Computed values

Compound & Symmetry & System & Functional & Remark & Result \\
\hline
tetragonal AuAgCs$_{10}$O$_4$Te$_2$ & No. 139 & - & r2SCAN & doubtful & harmonic mean of the directional hole effective masses 1.933 m_e \\
rhombohedral ditin trioxide & No. 148 & 2D sheet, 1 ML & r2SCAN+rVV10 & - & harmonic mean of the directional hole effective masses 1.243 m_e \\
rhombohedral AgYSSe & No. 166 & - & r2SCAN & - & harmonic mean of the directional hole effective masses 1.127 m_e \\
tetragonal VNbTa$_2$O$_{10}$ & No. 115 & - & TM & doubtful & harmonic mean of the directional hole effective masses 1.732 m_e \\
orthorhombic TiHfSc$_4$O$_{10}$ & No. 38 & - & PBEsol & - & harmonic mean of the directional hole effective masses 1.461 m_e; mixing energy relative to Sc$_2$TiO$_5$ and Sc$_2$HfO$_5$ in the Cmcm structure 1.859 meV atom⁻¹ \\
monoclinic SnMg$_2$Ge$_2$O$_8$ & No. 12 & - & BLYP & - & harmonic mean of the directional hole effective masses 2.982 m_e \\
triclinic GaCsCl$_3$ & No. 2 & - & PBEsol+D3(BJ) & - & harmonic mean of the directional hole effective masses 1.882 m_e \\
monoclinic Hg$_3$Pb$_3$SeTe$_5$ & No. 8 & - & r2SCAN & - & harmonic mean of the directional hole effective masses 0.536 m_e \\
monoclinic AlIn$_2$PSbAs & No. 6 & - & r2SCAN+rVV10 & - & harmonic mean of the directional hole effective masses 0.114 m_e; 50th-percentile optical transition energy 3.947 eV \\
monoclinic ZrTeS$_4$ & No. 10 & 2D sheet, 2L & HISS+SOC & - & harmonic mean of the directional hole effective masses 0.175 m_e \\
rhombohedral BiSbIn$_2$O$_6$ & No. 146 & - & r2SCAN & - & harmonic mean of the directional hole effective masses 2.609 m_e; mixing energy relative to BiInO$_3$ and SbInO$_3$ in the R3c structure 15.62 meV atom⁻¹ \\
monoclinic Pb$_8$Se$_3$Te$_2$S$_3$ & No. 10 & - & r2SCAN & - & harmonic mean of the directional hole effective masses 0.122 m_e; 50th-percentile optical transition energy 2.777 eV \\